## Hg3ZrTe2Br6 (R-3m)
G0W0 with the Bethe-Salpeter equation (from r²SCAN) results
calculated G0W0+BSE optical gap: 3.40 eV
lowest direct exciton energy (G0W0+BSE): 3.45 eV
calculated excitonic binding energy entering the optical bandgap: 0.44 eV

## RbSeO2F (P2_1/m)
G0W0 with the Bethe-Salpeter equation (from r²SCAN) results
calculated G0W0+BSE optical gap: 4.54 eV
lowest direct exciton energy (G0W0+BSE): 4.55 eV
calculated excitonic binding energy entering the optical bandgap: 2.47 eV